A freestanding sheet of HfSeTe was studied in PBE+D3(BJ), where its work function equals 4.78 eV. Within PBE, Ta<sub>2</sub>CuAgS<sub>4</sub> [No. 156] (periodic 2/2 multilayer) is found to have a theoretical band gap of 0.00 eV. Au3CuSn4 [P2/m] was studied in PBE, where its formation energy equals -0.15 eV/atom. A freestanding sheet of Cd<sub>2</sub>PCl was studied in SevenNet-0+D3(BJ) (machine-learned potential), where its formation energy equals -0.33 eV/atom. Within PBE+D3(BJ), MoWSe<sub>2</sub>Te<sub>2</sub> [No. 187] (periodic 1/1 multilayer) is found to have an elastic constant C13 of 15.03 GPa, an elastic constant C33 of 71.36 GPa, an elastic constant C44 of 28.14 GPa and a Poisson's ratio (Hill average) of 0.181. Within r2SCAN, Ga<sub>3</sub>AlN<sub>2</sub>Sb<sub>2</sub> [No. 8] is found to have a theoretical band gap of 0.00 eV. Sn2SiGeC4 [P3m1] (1 + 1 superlattice) was studied in PBE, where its density equals 5.793 g/cm³, its mean distance to the nearest neighbour equals 2.005 Å, its lattice constant a equals 3.385 Å, its lattice constant c equals 11.15 Å, its mean distance from Si to its 4 nearest neighbours equals 1.996 Å and its mean distance from Ge to its 4 nearest neighbours equals 2.037 Å. Within LAK, CsKSn<sub>2</sub>P<sub>2</sub> [No. 156] (periodic 1/1 multilayer) is found to have a mean electron effective mass of 0.17 m_e. Within HSE06, a two-dimensional (2D) nanosheet of GeBiSbTe4 (remark: doubtful) is found to have an ionization energy of 5.40 eV. Within PET-OMat-S (machine-learned potential), CdHgZnS3 [P3m1] is found to have a formation energy of -0.50 eV/atom. Within HSE06@PBE, a freestanding sheet of In<sub>2</sub>SeS (180°-twisted bilayer, Se-on-S stacking) (remark: doubtful) is found to have an ionization energy of 6.64 eV. WMo<sub>3</sub> [No. 123] was studied in PBE+SOC (remark: doubtful: it includes the strain energy of another functional's geometry), where its formation energy equals 0.00 eV/atom. Within SevenNet-0 (machine-learned potential), TiRuRhCo [Pmmm] is found to have a volume of 13.5 Å³/atom. A sheet of VS2 was studied in PBE+D3(BJ), where its net magnetic moment equals 0.13 μB/atom. Within PBEsol+D3(BJ)+SOC, a sheet of CuI is found to have a theoretical smallest direct gap of 1.753 eV. Within SevenNet-0 (machine-learned potential), AgAuTl<sub>2</sub>O<sub>4</sub> [No. 187] is found to have an elastic constant C44 of 6.30 GPa and a highest zone-centre vibration of the computed cell of 572.3 cm⁻¹. Within PET-OMAD-S (machine-learned potential), Si<sub>3</sub>CSn<sub>2</sub> [No. 119] is found to have an elastic constant C11 of 86.72 GPa, an elastic constant C12 of 81.60 GPa, an elastic constant C13 of 70.02 GPa, an elastic constant C33 of 125.8 GPa, an elastic constant C44 of -40.80 GPa and a highest zone-centre vibration of the computed cell of 476.3 cm⁻¹. Sc<sub>2</sub>V<sub>2</sub>AlGaAs<sub>2</sub> [No. 6] (periodic 1/1 multilayer) was studied in LDA (remark: doubtful: it includes the strain energy of another functional's geometry), where its formation energy equals -0.53 eV/atom. Sn<sub>2</sub>STe [No. 6] was studied in PBEsol (remark: doubtful: it includes the strain energy of another functional's geometry), where its formation energy equals -0.31 eV/atom. Within WC, Cd<sub>4</sub>S<sub>2</sub>TeSe [No. 6] (periodic 1/1 multilayer) (remark: doubtful: the gap is so narrow that the bands may be inverted) is found to have a mean electron effective mass of 0.06 m_e. HfZrSeTe<sub>3</sub> [No. 156] (periodic 1/1 multilayer) was studied in LDA, where its density of states within about 0.4 eV of the Fermi level equals 0.307 states/eV per atom. InGaAl2N4 [P222_1, orthorhombic] (superlattice with 2/2 periodicity) was studied in PBE, where its volume equals 12.1 Å³/atom. CrFeCN [No. 156] (periodic 1/1 multilayer) was studied in PBE, where its volume equals 9.6 Å³/atom. Within LDA, Ti<sub>2</sub>PdZn [No. 123] is found to have a density of states within about 0.4 eV of the Fermi level of 1.108 states/eV per atom. Within LDA, LaThZn<sub>4</sub> [No. 51] (periodic 2/2 multilayer) (remark: doubtful: it includes the strain energy of another functional's geometry) is found to have a formation energy of -0.27 eV/atom. Within PBE+D3, a freestanding sheet of SbBiSeTe<sub>2</sub> (parallel-stacked bilayer, Te on top of Se) (remark: doubtful) is found to have an ionization energy of 5.08 eV. SrMnO3 [P63/mmc] was studied in PBE, where its net magnetic moment equals 0.60 μB/atom. Al2GaInAsP2Sb [Pm] (superlattice with 1/1 periodicity) was studied in LDA (remark: doubtful: it includes the strain energy of another functional's geometry), where its formation energy equals -0.28 eV/atom. A freestanding sheet of AsSbSe<sub>2</sub>Te (180°-twisted bilayer, Se-on-Te stacking) was studied in PBE+D3(BJ) (remark: doubtful), where its electron affinity equals 4.77 eV. rock-salt chromium nitride was studied in PBEsol (remark: not the ground state), where its net magnetic moment equals 0.91 μB/atom. Within LAK, Co<sub>2</sub>Zn<sub>2</sub>O<sub>2</sub>TeSe [No. 156] (periodic 1/1 multilayer) (remark: doubtful: the average over energy may be far from the value at the Fermi level itself, and can even change the other way) is found to have a density of states within about 0.4 eV of the Fermi level of 0.297 states/eV per atom. Within PBE, a freestanding sheet of ZrSeTe (180°-twisted bilayer, Te-on-Zr stacking) (remark: doubtful: the smearing may have much effect on the result) is found to have an ionization energy of 5.30 eV.